Computed values

[DFT (PBEsol)] MoMgSr₂N₄ (P3₁21, No. 152): mean atomic volume = 16.4 Å³/atom
[HSE06 hybrid DFT] Sn₂SiS₄ (C2/c, No. 15): theoretical electronic band gap = 1.96 eV [measured: Sn2SiS4 (monoclinic, P21/c): band gap = 2.0 eV]